We ran PBEsol on Ba1 Sc2 Se5 Zn1 (I4/mcm) and found that its volume is 22.5 Å³ per atom.

We ran r2SCAN on Au1 N1 Ti3 (Pm-3m) (+1% biaxial strain in the (001) plane) and found that its volume is 14.1 Å³ per atom.